Mg2Ru2P [P4/mbm, no. 127], (100) slab, 12.0 Å film; rMGGAC; density of states within about 0.2 eV of the Fermi level 0.356 states/eV per atom